DFT results

NbSnO<sub>4</sub> (No. 198) by HSE -> formation energy from the elements -1.89 eV/atom
As<sub>3</sub>AlN<sub>4</sub> (No. 160) by GGA-PBEsol -> formation energy from the elements 0.19 eV/atom
ZrHf<sub>2</sub>CuN (No. 123) by r2SCAN+SOC -> formation energy from the elements -0.76 eV/atom
ordered Cs<sub>0.4</sub>Li<sub>0.6</sub>I (No. 12) by LDA (remark: doubtful: it includes the strain energy of another functional's geometry) -> formation energy from the elements -1.65 eV/atom
Ir2RhAl3 (Cmmm) by RPA@r2SCAN -> formation energy from the elements -1.02 eV/atom
Sr<sub>2</sub>ScTaO<sub>6</sub> (No. 148) by HSE -> formation energy from the elements -3.33 eV/atom
Sc6Al2CN (Fm-3m) by HSE (remark: doubtful: it includes the strain energy of another functional's geometry) -> formation energy from the elements -0.98 eV/atom
Nb<sub>3</sub>Mo<sub>5</sub> (No. 5) by PET-OMAD-S (machine-learned potential) -> formation energy from the elements -0.09 eV/atom